When H<sub>2</sub>Se over Ir(111) partly covered by a (2×2) O adlayer of one-quarter monolayer in fcc threefold hollows (coverage 0.98 per nm², intact) is calculated with r2SCAN+rVV10, the shortest bond from adsorbate Se to surface Ir is 2.46 Å and the largest Δd(Se-H) on adsorption is 0.019 Å.